Computed values

(0001) cleavage with As replacing Co atoms at the fracture plane in cobalt in P6$_3$/mmc (4.78 As atoms/nm² (1 per 4 primitive surface cells), charge-neutral supercell, cleaved between atomic layers 1.98 Å apart) was studied in r2SCAN on rescaled PBEsol geometries (remark: the same calculation in PBEsol missed its lab check), where its change in the relaxed work of separation per As atom (its segregation energy from the crystal to the new surface, negative if it embrittles) equals -1.57 eV and its relative change in the relaxed work of separation (from the pure crystal's) equals -27.1 %.